Computed values

## O dangling bond (backed by one Si) with added H near the interface of SiO2 on Si(110) (model 2), distance from interface 2 into the amorphous SiO2: 3.6 Å
HISS results
remark: one site in one model; a lower structure may be missing; the same calculation in HSE06 missed its lab check
passivation energy E_pass vs. molecular H2 (E_F = E_v + E_g/2 of Si, exothermic if negative): -2.53 eV

## titanium on the gallium site with added hydrogen near the interface of a-HfO2 on a-InGaZnO4, distance from interface 1 into the amorphous InGaZnO4: 2.9 Å
HSE06 results
remark: one site in one model; not checked against measurements
DFT reaction energy of passivation against H2 molecules, E_F at mid-gap in amorphous InGaZnO4 (negative values exothermic): -1.63 eV

## tungsten on the zinc site with added hydrogen near the interface of a-Al2O3 on a-InGaZn4O7, distance from interface 1 into the amorphous Al2O3: 0.0 Å
r2SCAN results
remark: one site in one model; the passivant doesn't stay bonded at the defect; its depth differs with its charge; not checked against measurements
DFT reaction energy of passivation against H2 molecules, E_F at mid-gap in amorphous InGaZn4O7 (negative values exothermic): -0.72 eV

## Ti on Si's site with added H near the interface of nitrided SiO2 on the polar faces of 4H-SiC, nitrided SiO2/4H-SiC interface 1 (Si face, (0001)), 3.1 Å into the 4H-SiC
HSE06 results
remark: one site in one model; its depth differs with its charge; not checked against measurements
ΔE_r for passivation at E_F = (E_c + E_v)/2 of 4H-SiC (atoms exchanged with H2 molecules, negative = exothermic): 0.29 eV

## Si dangling bond (backed by three Si) with added H near the interface of HfO2/SiO2 on Si(001), 0.6 Å deep in Si, interface 1, top SiO2/Si(001) interface
HISS results
remark: one site in one model; a lower structure may be missing; the same calculation in HSE06 missed its lab check
passivation energy E_pass vs. molecular H2 (E_F = E_v + E_g/2 of Si, exothermic if negative): -1.24 eV

## Si on Ga's site with added H near the interface of Si3N4 on the polar faces of Al0.25Ga0.75N, 3.2 Å deep in Al0.25Ga0.75N, measured from interface 1, its cation face (0001) adjoining Si3N4
HISS results
remark: one site in one model; the passivant doesn't stay bonded at the defect; not checked against measurements
energy of reaction for passivation, with the atomic chemical potential fixed by H2 molecules and E_F at the centre of the Al0.25Ga0.75N band gap (negative if energy is released): 0.59 eV

## near-interface Ga dangling bond (three As neighbours) with an extra H, Al2O3 on In0.5Ga0.5As(110), 1.1 Å into the In0.5Ga0.5As from interface 1, its upper (110) face against Al2O3
r2SCAN results
remark: one site in one model; a lower structure may be missing; not checked against measurements
energy of reaction for passivation, with the atomic chemical potential fixed by H2 molecules and E_F at the centre of the In0.5Ga0.5As band gap (negative if energy is released): -0.02 eV